Computed values

* monoclinic HfO2 (space group P21/c), C on O's site next to interstitial H, on the O site with 3 Hf neighbours at a mean 2.08 Å, net spin 0 μB at charge +1 and 1 μB at charge 0: HISS (remark: it has rearranged away from the named sites; one charge is never the lowest (negative U)) mass-weighted atomic displacement between the relaxed +1 and 0 charge states 5.78 amu^½ Å, ΔR_max between charge states +1 and 0 0.79 Å
* gaseous ZrCl4(NHMe2), name: tetrachloro(dimethylamine)zirconium: PBE0-D3(BJ)//ωB97X-D3(BJ) (remark: not checked against measurements) VIE 10.41 eV, adiabatic ionization energy (AIE) with the cation as a loose complex of fragments 8.68 eV, electron affinity (vertical) 0.78 eV, adiabatic EA 1.20 eV, vertical detachment energy (VDE) of the anion 1.56 eV
* monolayer h-BN, reaction HfCl4 → HfCl3* + Cl* (dissociative adsorption), 1.35 nm² cell: transition-state theory on r2SCAN+rVV10 (remark: this method missed its lab check on barriers; the saddle may be that of another motion) log10 of the gas-surface reaction rate per available site (s⁻¹) at a reactant partial pressure of 1 Torr and 100 °C -31.7, log10 of the gas-surface reaction rate per available site (s⁻¹) at a reactant partial pressure of 1 Torr and 200 °C -25.0, log10 of the gas-surface reaction rate per available site (s⁻¹) at a reactant partial pressure of 1 Torr and 300 °C -20.6, log10 of the gas-surface reaction rate per available site (s⁻¹) at a reactant partial pressure of 1 Torr and 400 °C -17.5, base-10 log of the elementary-step rate constant, in s⁻¹, from the adsorbed initial state at 100 °C -25.0, base-10 log of the elementary-step rate constant, in s⁻¹, from the adsorbed initial state at 200 °C -17.3
* SiOCH, modeled as methylated amorphous SiO2 with 2.8 Si-CH3 and 1.4 OH per nm², reaction [C5H7O2]* + MoO2Cl2 → Cl* + [C5H7O2]MoO2Cl* at a full inhibitor layer of acetylacetone (enol) (bound by Hacac + OH* → C5H7O2* + H2O; 0.7 per nm²), slab cell with a surface area of 1.45 nm²: rev-vdW-DF2//r2SCAN+rVV10 (remark: not checked against measurements; from a constrained structure, not a true saddle; one patch of a glass that a learned potential made; the slab may have a lower form) E_TS − E(separated reactants) 1.69 eV, transition-state energy relative to the adsorbed state 2.09 eV
* (001)-oriented polar orthorhombic Hf0.5Zr0.5O2 (space group Pca2_1) between short-circuited (111)-oriented tungsten electrodes, monodomain ferroelectric 8 cation layers thick, bcc W strained to be commensurate with it, ordered cation sublattice, sharp interfaces, zero of polarization at cubic fluorite: r2SCAN+rVV10 (remark: not checked against measurements; the electrode is strained by up to 6.7%) out-of-plane electric field E_z inside the film (negative if antiparallel to P) 3.5 MV/cm
* substitutional C on the Te site in freestanding GaTe monolayer: DFT-HSE06 upper limit of the stable charge-state range 0.00 e, lowest thermodynamically stable charge state -1 e
* gas-phase reaction Cu(acac)(N2) → Cu(acac) + N2, acac: acetylacetonato: CCSD(T)//PBE0-D3(BJ) bond strength as the dissociation enthalpy at T = 298 K 73.8 kJ mol⁻¹
* isolated slab with 6 metal-atom layers built from bulk ferroelectric Pca21 HfO2 in the (001) orientation, c as the polar axis, (1×2) cell, adsorbates: 2 OH⁻ (positive face) and 2 H⁺ (negative face), defects per 52 Å² cell: 2 La_Hf and 1 V_O, dopant site: outermost cation layer at the positive polar face: r2SCAN on r2SCAN+rVV10 geometries (remark: not checked against measurements; sensitive to the arrangement of H) change in E_vac(positive polar face) − E_vac(negative polar face) due to doping -0.35 eV
* dissociative electron attachment to gas-phase IrI3 yielding IrI2⁻ + I: ωB97M-V//ωB97X-D3(BJ) (remark: not checked against measurements; includes a large, rough spin-orbit shift; a ground state's spin is unsure) thermochemical threshold E_th(0 K) -2.18 eV
* Sn:ZrO2 in the antipolar Pbca phase, 12.5 cation% Sn, stress-free, Zr28Sn4O64 SQS supercell, one configuration: r2SCAN+rVV10 ECN(Sn) 6.9, average bond length of Sn 2.132 Å, ECN(Zr) 6.8, average bond length of Zr 2.150 Å, ECN(O) 3.5, average bond length of O 2.145 Å
* gaseous Al(C2H5)I2, at 10 Pa with 100 Pa N2 as the bath gas: unimolecular rate theory on ωB97M(2)//PBE0-D3(BJ) (remark: the same calculation in ωB97M-V missed its lab check on main-group rates) log10 of the summed rate of all one-step unimolecular decomposition pathways in s⁻¹ at 100 °C -9.2, log10 of the summed rate of all one-step unimolecular decomposition pathways in s⁻¹ at 200 °C -4.6, log10 of the summed rate of all one-step unimolecular decomposition pathways in s⁻¹ at 300 °C -1.5, log10 of the summed rate of all one-step unimolecular decomposition pathways in s⁻¹ at 400 °C 0.6, T at which k_uni,tot = 0.01 s⁻¹ (one-step decomposition) 280 °C
* the 180° domain wall on (31-40) in wurtzite ZnO, an IDB* with a kink every 3½ cells, whose step moves those kinks, at -4% biaxial strain across the polar axis: DFT-PBEsol (remark: not checked against measurements) domain wall formation energy per unit area 227.6 mJ/m², Peierls energy barrier for one-step translation of the whole domain wall 106.6 mJ/m², polarisation difference between the two domains separated by the wall 207.0 μC cm⁻²